At the DFT-r2SCAN level, an O atom (bonded to 1 Ga and 3 Zn; 3.08 Å from the defect) at interstitial H (charge +1; as a hydroxyl; nearest metals Zn at 2.5 Å, Zn at 2.5 Å, Zn at 2.5 Å, Zn at 2.8 Å and Zn at 2.8 Å) in amorphous Ga-Zn oxide (Ga:Zn = 1:2) (remark: not checked against measurements; a learned potential made the glass; without the cell's charged background, about 0.2 eV higher per unit of positive charge; with the core hole its sign may differ) shows a ΔEB(O 1s, initial state) with respect to the pristine-film O average of 0.61 eV and a change in the atom's initial-state O 1s binding energy on introducing the defect of 0.31 eV.